Relaxed structures from a DFT study of these cases:
- an O vacancy with added 2 H near the interface of monoclinic HfO2(001) on amorphous SiO2
- an O vacancy near the interface of monoclinic HfO2(001) on amorphous SiO2

They can include metastable forms and reference structures, such as a clean host or a free molecule. Learned potentials proposed many of the starting structures, and made any amorphous part.

A periodic cell (H2Hf50O177Si39, charge +2), relaxed in HSE06:
268
Lattice="11.4649 0 0 0.1224 11.5557 0 0 0 26.6217" pbc="T T T"
O 10.519 1.805 0.117
O 0.535 4.06 0.061
O 2.9 8.627 0.093
O 7.945 8.804 0.101
O 3.478 11.316 0.092
O 1.22 6.703 0.211
O 6.16 4.141 0.316
O 2.8 2.295 0.5
O 9.607 5.258 0.515
O 0.595 9.271 0.513
O 7.465 0.232 0.615
O 5.474 6.994 0.741
Hf 5.701 11.377 0.682
Hf 3.57 6.762 0.939
Hf 10.008 8.978 0.979
Hf 0.8 2.201 1.235
Hf 7.758 4.45 1.274
Hf 9.133 0.756 1.416
Hf 4.735 3.168 1.402
Hf 0.137 5.558 1.593
Hf 2.419 10.074 1.561
Hf 6.829 7.964 1.687
O 1.214 0.288 1.788
O 8.313 2.646 1.83
O 3.623 4.886 1.754
O 5.861 9.705 1.888
O 10.639 7.318 2.01
O 5.468 1.411 2.354
O 10.137 10.653 2.409
O 0.912 3.745 2.549
O 7.745 6.133 2.481
O 3.291 8.311 2.565
O 10.832 1.71 2.747
O 8.626 8.631 2.721
O 6.301 3.978 2.838
O 1.664 6.231 2.841
O 3.86 10.922 2.794
O 3.542 2.82 3.223
O 10.322 5.076 3.223
O 8.147 0.516 3.288
O 1.255 9.7 3.27
O 5.886 7.544 3.49
Hf 7.156 2.251 3.696
Hf 2.622 4.585 3.704
Hf 9.498 6.928 3.717
Hf 0.34 11.517 3.661
Hf 4.839 9.31 3.753
Hf 3.973 1.02 4.031
Hf 1.77 7.896 4.137
Hf 8.671 10.261 4.107
Hf 10.863 3.318 4.163
Hf 6.317 5.654 4.186
O 1.942 0.747 4.42
O 8.861 3.002 4.522
O 4.323 5.355 4.489
O 6.66 9.987 4.466
O 11.23 7.506 4.59
O 5.864 1.278 5.037
O 1.307 3.603 5.106
O 8.222 5.896 5.133
O 10.551 10.514 5.063
O 3.644 8.212 5.167
O 11.158 1.429 5.346
O 6.611 3.741 5.392
O 2.071 6.041 5.433
O 8.959 8.347 5.38
O 4.382 10.679 5.36
O 3.599 2.014 5.899
O 1.366 8.944 5.923
O 8.284 11.262 5.932
O 10.502 4.364 5.966
O 5.962 6.556 6.061
Hf 1.601 1.697 6.281
Hf 6.287 10.919 6.297
Hf 8.486 4.025 6.353
Hf 3.936 6.324 6.382
Hf 10.859 8.587 6.351
Hf 9.905 0.381 6.721
Hf 5.326 2.709 6.711
Hf 0.773 5.035 6.797
Hf 7.71 7.311 6.8
Hf 3.109 9.616 6.752
O 8.98 2.204 7.143
O 4.366 4.489 7.145
O 6.713 9.081 7.112
O 2.145 11.408 7.061
O 11.357 6.844 7.296
O 6.212 1.009 7.666
O 1.643 3.319 7.711
O 10.883 10.239 7.673
O 8.577 5.616 7.799
O 4.001 7.923 7.782
O 4.789 10.479 7.947
O 0.106 1.245 7.956
O 7.016 3.587 7.993
O 9.361 8.156 8.036
O 2.456 5.871 8.061
O 8.84 0.051 8.535
O 4.273 2.377 8.533
O 1.991 9.247 8.524
O 11.16 4.675 8.65
O 6.664 7 8.693
Hf 7.913 1.829 8.896
Hf 3.324 4.15 8.949
Hf 5.676 8.77 8.942
Hf 1.082 11.065 8.878
Hf 10.259 6.498 9.097
Hf 4.708 0.553 9.285
Hf 0.147 2.838 9.356
Hf 7.097 5.168 9.429
Hf 9.391 9.784 9.379
Hf 2.47 7.509 9.459
O 2.716 0.18 9.684
O 7.392 9.538 9.72
O 9.632 2.403 9.88
O 5.067 4.852 9.869
O 0.536 7.026 10.058
O 6.581 0.817 10.271
O 2.038 3.085 10.284
O 11.28 10.09 10.257
O 8.959 5.39 10.448
O 4.417 7.676 10.418
O 7.335 3.267 10.523
O 5.142 10.183 10.537
O 0.468 0.946 10.553
O 2.779 5.549 10.683
O 9.688 7.946 10.701
O 4.312 1.582 11.082
O 2.151 8.723 11.142
O 8.974 10.932 11.16
O 11.272 3.755 11.273
Hf 2.33 1.121 11.513
O 6.692 6.066 11.48
Hf 9.222 3.598 11.59
Hf 4.702 5.901 11.609
Hf 7.066 10.449 11.602
Hf 6.12 2.198 11.78
Hf 0.156 8.309 11.791
Hf 3.886 9.413 11.926
Hf 10.743 11.544 11.851
Hf 1.6 4.409 11.962
Hf 8.404 7.005 12.258
O 7.495 8.718 12.328
O 3.015 11.065 12.367
O 4.944 3.838 12.531
O 9.614 1.644 12.839
O 11.026 9.878 12.786
O 7.182 0.689 12.905
O 2.519 2.801 12.872
O 7.586 3.092 13.022
O 9.434 4.847 13.115
O 10.432 7.065 13.066
O 4.146 7.718 13.116
O 5.482 10.491 13.126
O 0.68 0.642 13.183
O 3.176 5.481 13.228
O 1.438 7.553 13.31
O 0.586 5.002 13.509
O 4.753 1.562 13.624
Si 3.973 3.023 13.562
Si 8.215 1.741 13.662
Si 2.829 6.971 13.713
Si 10.631 5.627 13.868
O 8.023 6.817 14.233
Si 5.053 0.036 14.266
O 1.725 9.882 14.367
Si 0.852 11.294 14.508
O 3.789 3.508 15.055
O 3.972 11.005 15.137
O 10.868 10.919 15.181
O 8.146 1.801 15.29
O 6.111 0.364 15.431
O 10.549 5.473 15.489
O 2.754 7.384 15.456
O 9.092 8.88 15.504
Si 8.168 7.535 15.633
Si 1.725 8.855 15.601
O 1.554 0.508 15.703
O 0.208 8.507 15.935
Si 10.434 9.592 16.011
Si 6.829 1.545 16.246
O 6.694 7.923 16.18
Si 2.921 11.23 16.321
O 5.946 2.936 16.433
Si 4.521 3.745 16.459
O 4.511 5.402 16.576
O 2.429 9.723 16.787
O 8.751 6.617 16.868
Si 3.588 6.695 16.881
Si 10.12 5.779 17.011
O 4.44 7.952 17.38
O 3.472 0.503 17.52
Si 6.006 8.381 17.533
O 10.237 10.031 17.536
O 3.553 3.182 17.609
O 7.118 0.911 17.712
O 11.248 6.707 17.72
O 6.386 9.915 17.781
O 2.394 6.304 17.857
O 10.003 4.52 18.069
Si 3.122 1.831 18.386
Si 7.024 11.139 18.643
O 1.55 1.806 18.7
Si 1.01 6.439 18.711
O 6.42 7.537 18.864
Si 10.072 10.556 19.035
O 10.819 0.339 19.244
O 8.472 10.765 19.288
Si 10.696 4.296 19.548
O 0.657 5.093 19.533
O 4.034 1.795 19.703
O 1.228 7.672 19.702
Si 0.398 1.443 19.781
O 5.902 11.326 19.794
O 10.98 2.776 19.963
O 10.694 9.435 20.035
Si 6.604 7.099 20.36
O 7.289 5.674 20.5
O 1.828 10.055 20.465
Si 4.833 0.763 20.646
Si 0.672 8.912 20.558
O 9.741 4.867 20.734
H 4.258 7.224 20.992
O 1.156 0.941 21.14
O 5.027 6.641 21.068
H 7.076 8.172 21.23
O 5.924 1.614 21.478
O 3.795 11.531 21.494
Si 8.381 5.034 21.551
Si 2.19 11.208 21.565
O 5.194 4.061 21.863
O 7.742 3.62 22.068
O 0.545 8.455 22.1
Si 6.286 2.923 22.32
Si 4.96 5.527 22.431
O 8.515 6.184 22.702
O 3.532 5.778 23.043
O 1.729 10.594 23.01
O 6.107 5.951 23.435
Si 0.761 9.327 23.446
O 6.085 2.456 23.855
Si 7.495 6.627 23.911
O 10.796 9.803 23.983
O 7.16 8.164 24.212
O 10.143 0.684 24.348
O 11.267 2.952 24.42
O 1.72 4.66 24.372
O 8.296 10.395 24.497
O 3.545 1.44 24.579
Si 3.224 5.158 24.55
O 1.369 8.392 24.606
O 4.218 3.905 24.814
O 10.707 5.456 24.761
Si 9.817 10.755 24.824
Si 4.837 2.418 24.88
Si 0.339 4.328 25.079
Si 11.117 1.585 25.222
O 8.125 5.983 25.247
Si 7.294 9.397 25.299
O 1.154 1.045 25.675
O 3.501 6.223 25.659
O 5.954 10.166 25.702
Si 9.666 6.163 25.77
Si 2.79 1.084 25.978
O 10.127 7.666 26.012
Si 1.405 8.189 26.206
O 5.234 1.829 26.348
O 9.978 10.736 26.437

A periodic cell (H2Hf50O177Si39, charge +1, net moment 1 μB), relaxed in HSE06:
268
Lattice="11.4649 0 0 0.1224 11.5557 0 0 0 26.6217" pbc="T T T"
O 10.504 1.826 0.106
O 0.524 4.079 0.059
O 2.889 8.648 0.077
O 7.941 8.844 0.105
O 3.469 11.331 0.09
O 1.214 6.719 0.205
O 6.139 4.157 0.307
O 2.783 2.311 0.5
O 9.604 5.27 0.529
O 0.588 9.287 0.505
O 7.459 0.26 0.601
O 5.47 7.022 0.735
Hf 5.693 11.405 0.68
Hf 3.564 6.786 0.926
Hf 9.999 9.006 0.973
Hf 0.784 2.227 1.232
Hf 7.737 4.479 1.264
Hf 9.121 0.786 1.41
Hf 4.719 3.19 1.399
Hf 0.132 5.583 1.593
Hf 2.413 10.096 1.554
O 3.612 4.912 1.744
Hf 6.823 7.992 1.685
O 1.206 0.314 1.78
O 8.303 2.678 1.817
O 5.855 9.735 1.881
O 10.628 7.342 1.996
O 5.461 1.438 2.348
O 10.127 10.684 2.394
O 0.908 3.77 2.547
O 7.737 6.161 2.47
O 3.287 8.342 2.552
O 10.823 1.738 2.741
O 8.62 8.661 2.714
O 6.293 4.008 2.831
O 1.661 6.262 2.831
O 3.852 10.954 2.788
O 3.541 2.854 3.223
O 10.329 5.113 3.23
O 8.139 0.551 3.277
O 1.252 9.734 3.262
O 5.883 7.579 3.483
Hf 7.151 2.286 3.695
Hf 2.619 4.62 3.701
Hf 9.496 6.964 3.714
Hf 4.838 9.348 3.749
Hf 0.341 11.552 3.658
Hf 3.968 1.052 4.034
Hf 1.77 7.929 4.131
Hf 8.667 10.296 4.102
Hf 10.861 3.35 4.165
Hf 6.316 5.688 4.183
O 1.938 0.786 4.417
O 8.857 3.035 4.511
O 4.321 5.39 4.479
O 6.656 10.027 4.458
O 11.227 7.565 4.562
O 5.861 1.319 5.031
O 10.548 10.557 5.045
O 1.311 3.641 5.107
O 8.221 5.934 5.12
O 3.644 8.255 5.153
O 11.16 1.47 5.342
O 4.383 10.726 5.349
O 6.609 3.781 5.389
O 2.07 6.08 5.415
O 8.956 8.389 5.368
O 3.599 2.05 5.901
O 1.367 8.979 5.915
O 8.285 11.305 5.92
O 10.502 4.384 5.959
O 5.959 6.599 6.046
Hf 1.599 1.743 6.292
Hf 10.857 8.63 6.341
Hf 6.286 10.968 6.297
Hf 8.486 4.059 6.351
Hf 3.932 6.362 6.377
Hf 9.907 0.424 6.717
Hf 5.32 2.756 6.723
Hf 3.109 9.662 6.745
Hf 0.777 5.069 6.793
Hf 7.703 7.355 6.792
O 8.976 2.241 7.137
O 4.367 4.537 7.141
O 6.719 9.131 7.101
O 2.149 11.456 7.053
O 11.319 6.86 7.231
O 10.883 10.285 7.646
O 6.212 1.056 7.66
O 1.657 3.358 7.725
O 8.577 5.659 7.774
O 4.003 7.966 7.762
O 4.79 10.528 7.937
O 0.111 1.294 7.96
O 7.026 3.627 7.995
O 2.454 5.923 8.037
O 9.359 8.2 8.027
O 8.829 0.089 8.519
O 4.285 2.436 8.548
O 2.014 9.311 8.506
O 11.164 4.714 8.625
O 6.671 7.043 8.674
Hf 7.915 1.878 8.906
Hf 5.674 8.816 8.939
Hf 1.103 11.124 8.887
Hf 3.326 4.213 8.974
Hf 10.242 6.52 9.06
Hf 4.706 0.602 9.297
Hf 0.169 2.898 9.387
Hf 7.108 5.215 9.432
Hf 2.496 7.563 9.447
Hf 9.383 9.84 9.357
O 2.714 0.267 9.694
O 7.395 9.55 9.728
O 5.1 4.902 9.848
O 9.646 2.446 9.874
O 0.533 7.12 9.916
O 11.261 10.15 10.204
O 6.59 0.858 10.261
O 2.036 3.185 10.334
O 8.97 5.403 10.412
O 4.428 7.747 10.383
O 7.347 3.303 10.539
O 5.144 10.238 10.519
O 0.481 1.01 10.569
O 2.836 5.608 10.63
O 9.702 7.935 10.716
O 4.327 1.621 11.097
O 2.116 8.852 11.104
O 8.974 10.963 11.139
O 11.263 3.875 11.264
O 6.719 6.134 11.48
Hf 2.336 1.236 11.56
Hf 9.226 3.629 11.592
Hf 4.718 5.939 11.601
Hf 7.067 10.468 11.606
Hf 0.124 8.268 11.7
Hf 6.134 2.218 11.803
Hf 10.759 11.548 11.831
Hf 3.85 9.488 11.9
Hf 1.565 4.598 12.037
Hf 8.422 7.029 12.323
O 7.531 8.76 12.365
O 3.015 11.155 12.371
O 5.032 3.887 12.478
O 1.47 6.876 12.555
O 11.024 9.85 12.71
O 9.636 1.659 12.802
O 7.201 0.686 12.89
O 2.572 2.924 12.916
O 4.007 7.725 12.993
O 7.619 3.084 13.057
O 9.371 4.941 13.085
O 5.452 10.548 13.087
O 0.674 0.654 13.185
O 10.486 7.083 13.161
O 3.301 5.395 13.256
Si 4.036 3.2 13.588
Si 2.724 6.884 13.566
O 4.776 1.66 13.669
Si 8.249 1.714 13.65
O 0.488 4.8 13.667
Si 10.597 5.6 13.926
Si 5.02 0.084 14.242
O 8.037 6.871 14.297
O 1.596 9.795 14.261
Si 0.799 11.246 14.469
O 4.108 3.737 15.085
O 2.309 7.368 15.054
O 10.762 10.961 15.072
O 3.915 11.057 15.079
O 8.2 1.676 15.277
O 6.124 0.249 15.403
O 10.416 5.423 15.535
Si 1.604 8.754 15.51
O 8.944 9.018 15.553
O 1.481 0.346 15.742
Si 8.151 7.597 15.698
O 11.524 8.577 15.923
Si 10.335 9.691 15.989
Si 6.913 1.355 16.25
O 6.651 7.847 16.256
Si 2.879 11.066 16.295
O 6.031 2.698 16.552
Si 4.651 3.547 16.581
O 2.45 9.532 16.662
O 8.84 6.774 16.95
Si 10.134 5.818 17.066
O 4.852 5.035 17.226
O 3.465 2.838 17.401
O 10.21 10.205 17.5
O 3.386 0.207 17.599
O 4.495 7.694 17.638
Si 6.018 8.284 17.642
O 7.254 0.701 17.692
O 11.396 6.634 17.678
O 6.29 9.846 17.832
O 2.454 5.998 17.973
Si 4.041 6.185 18.021
O 9.95 4.604 18.177
Si 3.056 1.603 18.342
O 1.49 1.631 18.692
Si 7.031 11.011 18.683
Si 1.075 6.343 18.757
O 6.64 7.56 18.966
Si 10.046 10.482 19.06
O 10.72 0.272 19.432
O 8.442 10.562 19.364
O 4.001 1.707 19.64
Si 10.679 4.278 19.619
O 0.627 5.075 19.646
O 1.329 7.621 19.691
Si 0.357 1.377 19.82
O 5.935 11.309 19.832
O 10.971 2.735 19.925
O 10.732 9.287 19.922
H 4.538 6.341 20.193
O 1.806 10.057 20.447
O 7.419 5.648 20.526
Si 6.709 7.071 20.459
Si 0.713 8.853 20.516
Si 4.818 0.736 20.634
O 9.8 4.767 20.891
O 5.09 6.614 21.018
O 1.155 0.935 21.181
H 7.124 8.096 21.41
O 5.868 1.641 21.461
O 3.789 11.51 21.498
Si 8.414 4.988 21.637
Si 2.185 11.186 21.565
O 5.18 4.084 21.881
O 7.722 3.591 22.129
O 0.537 8.436 22.07
Si 6.247 2.926 22.328
Si 4.947 5.573 22.403
O 8.527 6.14 22.789
O 3.519 5.785 23.031
O 1.73 10.562 23.006
O 6.083 6.013 23.419
Si 0.745 9.305 23.418
O 6.046 2.443 23.858
Si 7.476 6.634 23.947
O 10.78 9.802 23.946
O 7.174 8.179 24.232
O 10.15 0.692 24.328
O 11.269 2.966 24.417
O 1.697 4.703 24.373
Si 3.211 5.18 24.537
O 8.29 10.421 24.486
O 3.515 1.449 24.579
O 1.335 8.38 24.596
O 4.186 3.915 24.822
O 10.669 5.458 24.768
Si 9.819 10.762 24.801
Si 4.803 2.429 24.881
Si 0.323 4.348 25.078
Si 11.11 1.597 25.214
O 8.081 5.994 25.305
Si 7.293 9.427 25.299
O 3.5 6.242 25.649
O 1.139 1.052 25.677
O 5.95 10.194 25.697
Si 9.642 6.175 25.786
Si 2.771 1.097 25.983
O 10.103 7.678 26.009
Si 1.393 8.204 26.197
O 5.208 1.844 26.348
O 9.982 10.749 26.413

A periodic cell (H2Hf50O177Si39), relaxed in HSE06:
268
Lattice="11.4649 0 0 0.1224 11.5557 0 0 0 26.6217" pbc="T T T"
O 10.511 1.841 0.101
O 0.563 4.082 0.052
O 2.895 8.652 0.086
O 7.96 8.853 0.125
O 3.472 11.325 0.092
O 1.212 6.733 0.216
O 6.131 4.15 0.301
O 2.788 2.296 0.508
O 0.598 9.301 0.505
O 7.466 0.278 0.596
O 9.664 5.265 0.575
Hf 5.704 11.411 0.655
O 5.483 7.019 0.753
Hf 3.573 6.786 0.924
Hf 10.011 9.014 0.977
Hf 0.792 2.235 1.224
Hf 7.736 4.499 1.236
Hf 9.129 0.801 1.403
Hf 4.713 3.19 1.379
Hf 0.147 5.587 1.595
Hf 2.416 10.101 1.555
O 3.612 4.912 1.749
Hf 6.832 8.006 1.688
O 1.205 0.319 1.782
O 8.308 2.7 1.804
O 5.856 9.747 1.881
O 10.645 7.357 2.01
O 5.467 1.451 2.344
O 10.13 10.699 2.397
O 0.915 3.775 2.547
O 7.751 6.172 2.463
O 3.292 8.356 2.561
O 10.826 1.75 2.739
O 8.629 8.672 2.723
O 6.303 4.029 2.82
O 1.676 6.271 2.841
O 3.849 10.963 2.796
O 3.545 2.859 3.223
O 8.143 0.566 3.272
O 10.353 5.129 3.252
O 1.251 9.74 3.266
O 5.894 7.591 3.492
Hf 0.221 0.005 3.654
Hf 7.15 2.302 3.679
Hf 2.627 4.626 3.7
Hf 9.506 6.973 3.715
Hf 4.839 9.357 3.747
Hf 3.973 1.06 4.029
Hf 1.775 7.937 4.132
Hf 8.671 10.311 4.098
Hf 10.865 3.358 4.162
Hf 6.323 5.696 4.176
O 1.94 0.796 4.416
O 8.858 3.045 4.506
O 4.327 5.399 4.478
O 6.66 10.039 4.456
O 11.233 7.572 4.571
O 5.865 1.329 5.026
O 10.549 10.564 5.045
O 1.313 3.647 5.107
O 8.224 5.939 5.119
O 3.648 8.262 5.157
O 11.161 1.475 5.341
O 6.609 3.789 5.384
O 2.074 6.085 5.421
O 8.96 8.395 5.373
O 4.386 10.731 5.351
O 3.601 2.054 5.902
O 1.369 8.983 5.92
O 8.286 11.312 5.919
O 10.503 4.382 5.966
O 5.963 6.601 6.048
Hf 1.6 1.747 6.289
Hf 8.486 4.063 6.347
Hf 10.858 8.632 6.344
Hf 6.288 10.972 6.294
Hf 3.935 6.366 6.377
Hf 9.908 0.429 6.714
Hf 5.321 2.762 6.718
Hf 3.111 9.666 6.746
Hf 0.778 5.073 6.793
Hf 7.705 7.359 6.79
O 2.145 11.458 7.05
O 8.973 2.244 7.134
O 4.366 4.54 7.14
O 6.718 9.134 7.1
O 11.316 6.862 7.234
O 10.882 10.289 7.645
O 6.21 1.059 7.655
O 1.656 3.361 7.722
O 8.575 5.662 7.77
O 4.003 7.969 7.763
O 4.789 10.529 7.934
O 0.108 1.298 7.958
O 7.025 3.631 7.992
O 2.453 5.925 8.039
O 9.358 8.202 8.032
O 8.826 0.09 8.516
O 4.285 2.44 8.544
O 2.014 9.314 8.509
O 11.164 4.716 8.627
O 6.671 7.045 8.676
Hf 7.912 1.88 8.903
Hf 5.67 8.816 8.938
Hf 1.096 11.125 8.884
Hf 3.322 4.215 8.974
Hf 10.235 6.52 9.066
Hf 4.7 0.605 9.291
Hf 0.163 2.9 9.385
Hf 7.104 5.216 9.434
Hf 9.379 9.842 9.358
Hf 2.49 7.563 9.452
O 2.707 0.272 9.682
O 7.391 9.55 9.726
O 5.097 4.905 9.849
O 9.64 2.446 9.872
O 0.527 7.118 9.917
O 11.256 10.15 10.202
O 6.584 0.856 10.254
O 2.028 3.186 10.326
O 8.966 5.389 10.402
O 4.424 7.747 10.384
O 7.339 3.3 10.535
O 5.136 10.236 10.513
O 0.473 1.007 10.565
O 2.832 5.606 10.629
O 9.696 7.926 10.724
O 4.319 1.619 11.086
O 2.107 8.842 11.108
O 8.967 10.963 11.136
O 11.254 3.871 11.264
O 6.715 6.129 11.494
Hf 2.326 1.23 11.552
Hf 9.217 3.63 11.593
Hf 4.71 5.933 11.609
Hf 7.059 10.469 11.603
Hf 0.112 8.256 11.709
Hf 6.127 2.212 11.799
Hf 10.753 11.544 11.833
Hf 3.847 9.479 11.898
Hf 1.554 4.597 12.042
Hf 8.407 7.033 12.364
O 7.52 8.766 12.366
O 3.005 11.146 12.353
O 5.017 3.876 12.47
O 1.459 6.863 12.552
O 11.006 9.842 12.703
O 9.627 1.657 12.8
O 7.197 0.682 12.878
O 2.559 2.913 12.898
O 3.998 7.715 12.989
O 7.61 3.079 13.05
O 9.353 4.944 13.087
O 5.441 10.537 13.077
O 0.67 0.645 13.179
O 10.475 7.077 13.179
O 3.29 5.391 13.251
O 4.771 1.64 13.643
Si 8.24 1.709 13.65
Si 4.023 3.173 13.575
Si 2.713 6.879 13.569
O 0.47 4.792 13.665
Si 10.58 5.59 13.946
Si 5.013 0.072 14.237
O 8.019 6.898 14.326
O 1.583 9.792 14.258
Si 0.793 11.244 14.473
O 2.288 7.37 15.045
O 4.063 3.695 15.064
O 10.753 10.967 15.066
O 3.901 11.059 15.068
O 8.186 1.67 15.272
O 6.125 0.233 15.383
O 10.39 5.394 15.547
Si 1.594 8.755 15.517
O 8.935 9.039 15.561
O 1.476 0.347 15.738
Si 8.137 7.62 15.741
O 11.514 8.591 15.928
Si 10.325 9.705 16.001
Si 6.892 1.348 16.245
O 6.657 7.871 16.321
Si 2.875 11.069 16.297
O 6 2.683 16.515
Si 4.629 3.558 16.563
O 2.446 9.536 16.657
O 8.868 6.798 16.96
O 4.841 5.046 17.134
Si 10.143 5.819 17.086
O 3.444 2.846 17.389
O 10.215 10.232 17.506
O 3.377 0.221 17.592
O 11.434 6.611 17.649
O 7.231 0.698 17.683
O 4.505 7.651 17.696
Si 6.004 8.269 17.726
O 6.234 9.859 17.866
O 2.48 6 17.974
Si 4.086 6.127 18.099
O 9.942 4.628 18.216
Si 3.032 1.619 18.334
O 1.463 1.628 18.677
Si 1.112 6.34 18.745
Si 7.002 11.017 18.694
O 6.661 7.602 19.037
Si 10.028 10.502 19.069
O 10.692 0.299 19.441
O 8.426 10.58 19.357
H 4.468 5.803 19.467
O 3.962 1.724 19.635
Si 10.681 4.312 19.661
O 0.631 5.098 19.66
O 1.307 7.643 19.665
Si 0.34 1.396 19.823
O 10.972 2.76 19.939
O 10.722 9.314 19.931
O 5.939 11.371 19.855
O 1.794 10.073 20.444
O 7.477 5.689 20.519
Si 0.707 8.863 20.506
Si 4.797 0.782 20.642
Si 6.77 7.146 20.562
O 9.832 4.784 20.958
O 1.142 0.948 21.18
H 7.535 8.158 21.296
O 5.36 6.892 21.37
O 5.797 1.725 21.471
O 3.775 11.537 21.501
Si 8.403 5 21.645
Si 2.178 11.2 21.558
O 5.215 4.223 21.878
O 7.728 3.581 22.108
O 0.536 8.447 22.065
Si 6.211 3.022 22.314
Si 5.035 5.731 22.449
O 8.465 6.082 22.877
O 1.729 10.575 23.005
O 3.565 5.839 23.059
Si 0.755 9.311 23.411
O 6.045 5.834 23.72
O 6.015 2.509 23.847
O 10.796 9.81 23.961
Si 7.432 6.546 24.057
O 10.143 0.699 24.336
O 1.695 4.766 24.349
O 7.167 8.115 24.296
O 11.307 2.966 24.413
Si 3.228 5.209 24.52
O 8.301 10.387 24.487
O 3.515 1.433 24.575
O 1.346 8.39 24.597
O 10.666 5.447 24.788
Si 9.822 10.762 24.803
Si 4.786 2.444 24.872
O 4.109 3.898 24.901
Si 0.35 4.359 25.068
Si 11.118 1.602 25.209
Si 7.303 9.395 25.302
O 8.094 5.969 25.433
O 1.14 1.044 25.686
O 3.493 6.247 25.673
O 5.968 10.18 25.704
Si 9.671 6.169 25.825
Si 2.776 1.089 25.979
O 10.124 7.678 26.029
Si 1.401 8.212 26.195
O 5.205 1.834 26.335
O 9.984 10.76 26.419
